With r²SCAN, we obtain for CuHO5SrV (space group P212121, no. 19) a net spin moment of 0.00 μ_B/atom. With r²SCAN, we obtain for Nb2TaV (space group P4/mmm, no. 123) a net spin moment of 0.00 μ_B/atom. Calculations on Zr2VMn3 (space group P63/mmc) with r²SCAN yield a net spin moment of 0.67 μ_B/atom. With r²SCAN+rVV10, we obtain for C8H16CuN8Pt (space group P-1, no. 2) a net spin moment of 0.03 μ_B/atom. Calculations on MgHfCoNi (space group F-43m) with r²SCAN yield a net spin moment of 0.00 μ_B/atom. Calculations on GaNi5Rh6 (space group Immm, no. 71) with r²SCAN yield a net spin moment of 0.75 μ_B/atom. With r²SCAN, we obtain for Co5Ru (space group Amm2, no. 38) a net spin moment of 1.56 μ_B/atom. Calculations on Ca3LaNi2 (space group C2/m, no. 12) with r²SCAN+rVV10 yield a net spin moment of 0.00 μ_B/atom. Calculations on GeIn2La5 (space group Pbam, no. 55) with r²SCAN yield a net spin moment of 0.00 μ_B/atom. Calculations on Gd2O2Se (space group P-3m1, no. 164) with r²SCAN yield a net spin moment of 0.00 μ_B/atom. With r²SCAN, we obtain for BCrPt (space group Cmcm, no. 63) a net spin moment of 0.00 μ_B/atom. Calculations on Br6K2LiNp (space group P21/c, no. 14) with r²SCAN+U yield a net spin moment of 0.40 μ_B/atom. Calculations on ZrNi9In2 (space group R-3m) with r²SCAN yield a net spin moment of 0.21 μ_B/atom. With r²SCAN, we obtain for Co2Sn2Y (space group P21/m, no. 11) a net spin moment of 0.00 μ_B/atom. Calculations on B2O6PdYb2 (space group P-1, no. 2) with r²SCAN yield a net spin moment of 0.00 μ_B/atom. With r²SCAN, we obtain for FeRh6Zn5 (space group Immm, no. 71) a net spin moment of 0.00 μ_B/atom.